First-principles data

At the rev-vdW-DF2 level, CH$_3$CH(CH$_3$)OH coadsorbed with EtCp on Mo(110) (EtCp preadsorbed at 2.3 nm⁻²) (1.75 nm² cell) (remark: this method missed its lab check on clean surfaces; the clean surface's cell may differ in width) shows a coverage-induced change in adsorption energy from the clean surface (positive if weaker) of 0.41 eV.

According to r2SCAN+rVV10//rev-vdW-DF2, IrCl(CO)$_3$(ads) on CH$_3$-precovered Ir(111) with a CH$_3$ areal density of 5.8 × 10^14 cm⁻² (1.03 nm² cell) (remark: the same calculation in rev-vdW-DF2 missed its lab check on clean surfaces; an adsorbed state may be short-lived; it may split as it lands) has a coverage-induced change in adsorption energy from the clean surface (positive if weaker) of 1.03 eV.

At the optB88-vdW//rev-vdW-DF2 level, atomic I on the (0001) facet of Ru precovered with 3.1 N,N′-dimethylacetamidinate ligands per square nanometre (1.59 nm² cell, Me-amd: N,N'-dimethylacetamidinate) (remark: the same calculation in rev-vdW-DF2 missed its lab check on clean surfaces; the clean surface's cell may differ in width) shows a coverage-induced change in adsorption energy from the clean surface (positive if weaker) of 0.49 eV.